cubic VFeSb; DFT-PBEsol; computed smallest direct gap 0.967 eV
Ru2GeSi (space group P2_1), (100)-oriented surface, 14.4 Å film; MACE-MPA-0 (machine-learned potential); surface formation energy 1.7 J m-2
InSbSeTe2 (space group R3m); PBE+D3(BJ); atomic volume 29 Å3/atom
Ti2NbVN4 (space group Pmmm), N-site H (H_N) (next to 2 Nb and 4 Ti), 25% H; r²SCAN+rVV10; average DOS within approximately ±0.4 eV of the Fermi level 0.528 states/eV per atom